[r2SCAN] near-interface C dangling bond backed by three Si, SiO2 on the polar faces of 4H-SiC, model 3, 0.9 Å into the 4H-SiC from interface 2, the C face, (000-1), of 4H-SiC against SiO2 (remark: one site in one model; the same calculation in HSE06 failed its lab check): E_t − E_v (0/-1), 4H-SiC = 1.58 eV